Simulation summary

Q: What does r2SCAN+rVV10 give for an antipolar Pbca ZrO$_2$ (001) slab in vacuum (6 cation layers) (indices w.r.t. 10.1×5.3×5.1 Å cell, O swapped for 2 F on both sides, 2× per side per 53 Å²) (remark: not checked against measurements; the bare film is only metastable)?
A: The energy of the exchange reaction between the bare film and HF, evolving H$_2$O, per O replaced by 2 F (negative if exothermic) is -3.150 eV and the IP − IP_bare (each from the bulk valence band edge and averaged over both faces) is 1.21 eV.